Within HSE06, a Zn atom (bonded to 4 O at 1.92 to 2.07 Å; 3.6 Å from the defect's centre; 1.2 Å into the amorphous HfO2 from the interface) at an O vacancy (charge +2; 2.4 Å into the amorphous InGaZnO4 from the interface) in a stack of amorphous HfO₂/amorphous InGaZnO₄ heterostructure (remark: one small model of the interface; includes a wider rearrangement of the stack; atoms move off their sites) is found to have a ground-state Zn partial charge from intrinsic atomic orbitals of 1.53 e.